compound	space group	method	modulus of rigidity [GPa]	tensile modulus [GPa]
HfMo₂N	P4/nmm	r²SCAN	137	351